Calculated properties

Calculations on Ir incorporated on the Zn sublattice in ZnInGaO$_{4}$ (space group R3m) (ordered model, charge +3, no free-carrier scattering, averaged over directions) with r²SCAN + T-matrix and Boltzmann transport (remark: this method missed its lab check on dopants that give free carriers; the defect's scattering is probably a little low; the real, disordered material conducts heat much less well) yield a phononic thermal conductivity at 300 K with 1 × 10¹⁷ defects per cubic centimeter of 24.0 W/m·K, a κ$_{ph}$ (T = 300 K, n$_{def}$ = 1 × 10¹⁸ cm⁻³) of 23.8 W/m·K, a lattice thermal conductivity at 300 K for a defect concentration of 1 × 10¹⁹ cm⁻³ of 22.2 W/m·K, a lattice contribution to the thermal conductivity at 300 K with 1 × 10²⁰ defects per cm³ of 16.0 W/m·K and a κ$_{lat}$(300 K) at a defect concentration of 1×10²¹ cm⁻³ of 8.26 W/m·K.
With r²SCAN + T-matrix and Boltzmann transport, we obtain for Pb incorporated on the C sublattice in 3C-SiC (space group F$\bar{4}$3m) (charge +3, 3 unpaired electrons, no free-carrier scattering, 1e20 defects/cm³) (remark: this method missed its lab check on dopants that give free carriers; the defect's scattering is probably a little low; leaves out scattering by the defect's spin or reorientation) a κ$_{L}$ (300 K, defect IFC perturbation only) of 256 W/m·K.
Calculations on Cu on Zn's site in wurtzite ZnO (space group P63mc) (charge +1, 2 unpaired electrons, no free-carrier scattering, 1e20 defects/cm³, averaged over directions) with PBEsol (partly with r²SCAN force constants) + T-matrix and Boltzmann transport (remark: the same calculation in r2SCAN missed its lab check on dopants that give free carriers; the defect's scattering is probably a little low; leaves out scattering by the defect's spin or reorientation; the change in the bonds probably reaches beyond the atoms calculated; from a small supercell, whose images affect the defect strongly; sensitive to a small gap between the defect's levels) yield a κ$_{L}$ (300 K, defect IFC perturbation only) of 36.2 W/m·K.
With r²SCAN + T-matrix and Boltzmann transport, we obtain for La incorporated on the Ga sublattice in corundum-type Ga$_{2}$O$_{3}$ (neutral, La relaxed off the site, 1e20 defects/cm³, averaged over directions) (remark: this method missed its lab check; the change in the bonds probably reaches beyond the atoms calculated) a lattice thermal conductivity κ$_{L}$ at 300 K for a boundary mean free path of 20 nm of 5.23 W/m·K, a lattice thermal conductivity κ$_{L}$ at 300 K for a boundary mean free path of 100 nm of 7.69 W/m·K and a lattice thermal conductivity κ$_{L}$ at 300 K for a boundary mean free path of 1000 nm of 11.1 W/m·K.
With PBEsol (partly with r²SCAN force constants) + T-matrix and Boltzmann transport, we obtain for Mn incorporated on the Hf sublattice in monoclinic HfO$_{2}$ (charge -2, 5 unpaired electrons, no free-carrier scattering, 1e20 defects/cm³, averaged over directions) (remark: the same calculation in r2SCAN missed its lab check on dopants that give free carriers; leaves out scattering by the defect's spin or reorientation; the host's anharmonic force constants fit less well than usual) a κ$_{lat}$ at 300 K with the defects modeled as pure mass disorder of 12.4 W/m·K.
With PBEsol (partly with r²SCAN force constants) + T-matrix and Boltzmann transport, we obtain for an interstitial Zn atom in β-Si$_{3}$N$_{4}$ (neutral, 1e20 defects/cm³, averaged over directions) (remark: the same calculation in r2SCAN missed its lab check; this method makes the pure crystal's conductivity far too high; rough, as an atom is too loosely held to be harmonic) a lattice thermal conductivity κ$_{L}$ at 300 K with the defect modeled as a massless force-constant perturbation of 103 W/m·K.